First-principles data

We ran vdW-DF3-opt2 on Ni3SnN (space group Pm-3m) (under biaxial strain of +3% in the (111) plane) and found that its volume per atom is 11.9 Å3/atom.